Computed values

Calculations on thermal ALD Ir on Ir(111), pulse sequence IrH(PF3)4 → O2 → H2 (doses: 10 Pa for 2 s then 100 Pa for 10 s then 100 Pa for 10 s, with 5 s purges) with a mean-field microkinetic model on optB88-vdW//rev-vdW-DF2 (worse than guessing on published processes) (remark: this model missed its lab check; no growth of Ir; that may be false, as this functional puts deposition too far uphill; not yet steady) yield a net Ir atom uptake per ALD cycle at 300 °C of 0.12 atoms/nm².